Simulation summary

a-InGaO (In:Ga = 1:1), Ga atom (bonded to 5 O; 2.86 Å from the defect) at interstitial H (charge -1; as H on metal; nearest metals In at 1.8 Å, Ga at 2.3 Å, Ga at 2.9 Å, In at 3.0 Å and Ga at 3.2 Å) by DFT (r2SCAN) (remark: such values missed their lab check; a learned potential made the glass; usually not the lowest form at this charge) => ⁷¹Ga quadrupole coupling constant (C_Q) 11.4 MHz, asymmetry η_Q of the quadrupole coupling tensor 0.52
amorphous InGaZnO4 quenched at 270 K/ps, Ga atom (bonded to 4 O; 3.44 Å from the defect) at interstitial H (charge +1; as a hydroxyl; nearest metals Ga at 2.3 Å, Zn at 2.5 Å, Zn at 2.6 Å, Ga at 2.6 Å and Zn at 2.8 Å) by HSE06 on r²SCAN geometries (remark: such values missed their lab check; a learned potential made the glass; includes a lasting rearrangement of the glass) => ⁷¹Ga quadrupole coupling constant (C_Q) 10.8 MHz
a-InGaO (In:Ga = 1:5), Ga atom (bonded to 5 O; to 4 O without the defect; 3.89 Å from the defect) at an O vacancy holding one H (charge -1; as H on metal; the missing O was bonded to 3 Ga; nearest metals Ga at 2.1 Å, Ga at 2.2 Å, Ga at 2.3 Å, Ga at 3.1 Å and Ga at 3.7 Å) by HSE06 on r²SCAN geometries (remark: such values missed their lab check; a learned potential made the glass; metals trap two of the electrons, and in HSE06 such forms are almost never as stable as charge +1; includes a lasting rearrangement of the glass) => ⁷¹Ga quadrupole coupling constant (C_Q) 24.6 MHz
amorphous In-Ga-Zn oxide (In:Ga:Zn = 2:3:1), Ga atom (neighbours O at 1.92, 1.97, 2.00, 2.00 and 2.05 Å; H at 1.78 Å; nearest metal In at 3.01 Å; 1.78 Å from the defect) at interstitial H (charge -1; as H on metal; nearest metals Ga at 1.8 Å, In at 2.0 Å, Ga at 2.8 Å, Ga at 3.0 Å and Ga at 3.2 Å) by HSE06 on r²SCAN geometries (remark: such values missed their lab check; a learned potential made the glass; usually not the lowest form at this charge) => ⁷¹Ga quadrupole coupling constant (C_Q) -10.2 MHz, asymmetry η_Q of the quadrupole coupling tensor 0.40
a-InGaO (In:Ga = 1:2), Ga atom (bonded to 4 O at 1.82 to 1.85 Å), defect-free, quenched sample 1 by HSE06 on r²SCAN geometries (remark: such values missed their lab check; a learned potential made the glass) => ⁷¹Ga quadrupole coupling constant (C_Q) 20.4 MHz
amorphous mixed oxide of indium, gallium and zinc in the atomic proportions 2:2:1, Ga atom (bonded to 4 O at 1.80 to 1.89 Å) (the higher in coupling of 2 such), defect-free, quenched sample 4 by HSE06 on r²SCAN geometries (remark: such values missed their lab check; a learned potential made the glass) => ⁷¹Ga quadrupole coupling constant (C_Q) -17.3 MHz
amorphous mixed oxide of indium, gallium and zinc in the atomic proportions 4:2:3, Ga atom (bonded to 4 O at 1.82 to 1.90 Å), defect-free, quenched sample 6 by r²SCAN with semicore states (remark: such values missed their lab check; a learned potential made the glass; the sign means little, as η is near 1) => ⁷¹Ga quadrupole coupling constant (C_Q) -13.8 MHz
amorphous Ga2O3, Ga atom (with a share of the trapped electrons; neighbours O at 1.86, 1.88 and 1.92 Å; nearest metal Ga at 2.41 Å; 4.73 Å from the defect) at interstitial H (charge -1; as a hydroxyl; nearest metals Ga at 2.4 Å, Ga at 2.5 Å, Ga at 2.5 Å, Ga at 2.6 Å and Ga at 2.9 Å) by HSE06 on r²SCAN geometries (remark: such values missed their lab check; a learned potential made the glass; metals trap two of the electrons, and in HSE06 such forms are almost never as stable as charge +1) => ⁷¹Ga quadrupole coupling constant (C_Q) 19.6 MHz, asymmetry η_Q of the quadrupole coupling tensor 0.36
amorphous mixed oxide of indium, gallium and zinc in the atomic proportions 1:2:1, Ga atom (bonded to 5 O; to 4 O without the defect; 4.00 Å from the defect) at an O vacancy holding one H (charge -1; as H on metal; the missing O was bonded to 2 In and 1 Ga; nearest metals Ga at 1.6 Å, In at 1.9 Å, In at 2.3 Å, In at 3.2 Å and Zn at 3.3 Å) by DFT (r2SCAN) (remark: such values missed their lab check; a learned potential made the glass; metals trap two of the electrons, and in HSE06 such forms are almost never as stable as charge +1) => ⁷¹Ga quadrupole coupling constant (C_Q) -10.2 MHz, asymmetry η_Q of the quadrupole coupling tensor 0.69
amorphous In-Ga-Zn oxide (In:Ga:Zn = 1:1:4), Ga atom (bonded to 4 O; 3.67 Å from the defect) at an O vacancy (charge +2; the missing O was bonded to 2 In and 2 Zn; nearest metals Zn at 2.4 Å, In at 2.4 Å, In at 2.4 Å, Zn at 2.9 Å and Zn at 3.4 Å) by DFT (r2SCAN) (remark: such values missed their lab check; a learned potential made the glass) => ⁷¹Ga quadrupole coupling constant (C_Q) 14.8 MHz, asymmetry η_Q of the quadrupole coupling tensor 0.46
a-InGaO (In:Ga = 3:1), Ga atom (bonded to 4 O; 3.79 Å from the defect) at an O vacancy holding one H (charge +1; as H on metal; the missing O was bonded to 3 In and 1 Ga; nearest metals In at 2.1 Å, In at 2.4 Å, In at 2.5 Å, Ga at 3.2 Å and Ga at 3.4 Å) by HSE06 on r²SCAN geometries (remark: such values missed their lab check; a learned potential made the glass; includes a lasting rearrangement of the glass) => ⁷¹Ga quadrupole coupling constant (C_Q) -10.0 MHz
amorphous mixed oxide of indium, gallium and zinc in the atomic proportions 3:1:1, Ga atom (bonded to 5 O; 2.85 Å from the defect) at interstitial H (charge +1; as a hydroxyl; nearest metals In at 2.6 Å, In at 2.7 Å, In at 2.8 Å, Ga at 2.8 Å and In at 3.0 Å) by HSE06 on r²SCAN geometries (remark: such values missed their lab check; a learned potential made the glass) => ⁷¹Ga quadrupole coupling constant (C_Q) 15.7 MHz
amorphous mixed oxide of indium, gallium and zinc in the atomic proportions 1:3:6, Ga atom (bonded to 4 O at 1.81 to 1.91 Å), defect-free, quenched sample 1 by LAK on r²SCAN geometries (remark: such values missed their lab check; a learned potential made the glass) => ⁷¹Ga quadrupole coupling constant (C_Q) -16.0 MHz
a-GaZnO (Ga:Zn = 2:1), Ga atom (bonded to 4 O at 1.79 to 1.89 Å), defect-free, quenched sample 2 by DFT (r2SCAN) (remark: such values missed their lab check; a learned potential made the glass) => ⁷¹Ga quadrupole coupling constant (C_Q) 16.3 MHz, asymmetry η_Q of the quadrupole coupling tensor 0.37
amorphous In-Ga-Zn oxide (In:Ga:Zn = 1:3:2), Ga atom (bonded to 5 O; 2.47 Å from the defect) at an O vacancy holding two H (charge +2; as one H on metal and a hydroxyl; the missing O was bonded to 1 In, 1 Ga and 2 Zn; nearest metals Ga at 1.7 Å, Zn at 2.1 Å, Zn at 2.3 Å, In at 2.8 Å and Ga at 3.5 Å) by DFT (r2SCAN) (remark: such values missed their lab check; a learned potential made the glass) => ⁷¹Ga quadrupole coupling constant (C_Q) -13.8 MHz, asymmetry η_Q of the quadrupole coupling tensor 0.61
amorphous mixed oxide of indium, gallium and zinc in the atomic proportions 2:1:1, Ga atom (bonded to 5 O; 3.37 Å from the defect) at an O vacancy holding one H (charge -1; as H on metal; the missing O was bonded to 1 Ga and 2 Zn; nearest metals Zn at 1.6 Å, Ga at 1.6 Å, Zn at 2.2 Å, Zn at 2.6 Å and In at 3.3 Å) by DFT (r2SCAN) (remark: such values missed their lab check; a learned potential made the glass; the structure isn't a minimum in HSE06; it may ionize in a larger cell; metals trap two of the electrons, and in HSE06 such forms are almost never as stable as charge +1) => ⁷¹Ga quadrupole coupling constant (C_Q) 14.0 MHz, asymmetry η_Q of the quadrupole coupling tensor 0.45
amorphous Ga-Zn oxide (Ga:Zn = 5:1), Ga atom (bonded to 4 O; 3.75 Å from the defect) at an O vacancy holding one H (charge -1; as H on metal; the missing O was bonded to 3 Ga; nearest metals Ga at 1.3 Å, Ga at 2.0 Å, Ga at 2.4 Å, Ga at 3.0 Å and Ga at 3.5 Å) by HSE06 on r²SCAN geometries (remark: such values missed their lab check; a learned potential made the glass; metals trap two of the electrons, and in HSE06 such forms are almost never as stable as charge +1) => ⁷¹Ga quadrupole coupling constant (C_Q) -8.6 MHz
amorphous In-Ga-Zn oxide (In:Ga:Zn = 3:1:2), Ga atom (bonded to 4 O; 3.33 Å from the defect) at an O vacancy (charge +2; the missing O was bonded to 4 In; nearest metals In at 2.0 Å, In at 2.3 Å, In at 2.4 Å, In at 2.4 Å and Ga at 3.3 Å) by DFT (r2SCAN) (remark: such values missed their lab check; a learned potential made the glass; includes a lasting rearrangement of the glass) => ⁷¹Ga quadrupole coupling constant (C_Q) 15.3 MHz, asymmetry η_Q of the quadrupole coupling tensor 0.66
amorphous mixed oxide of indium, gallium and zinc in the atomic proportions 1:1:2, Ga atom (bonded to 4 O at 1.75 to 1.94 Å), defect-free, quenched sample 6 by DFT (r2SCAN) (remark: such values missed their lab check; a learned potential made the glass) => ⁷¹Ga quadrupole coupling constant (C_Q) -33.4 MHz, asymmetry η_Q of the quadrupole coupling tensor 0.57
amorphous In-Ga-Zn oxide (In:Ga:Zn = 5:1:3), Ga atom (bonded to 5 O; 3.26 Å from the defect) at interstitial H (charge +1; as a hydroxyl; nearest metals In at 2.5 Å, In at 2.7 Å, Zn at 2.8 Å, In at 2.9 Å and In at 3.0 Å) by DFT (r2SCAN) (remark: such values missed their lab check; a learned potential made the glass) => ⁷¹Ga quadrupole coupling constant (C_Q) -25.7 MHz, asymmetry η_Q of the quadrupole coupling tensor 0.26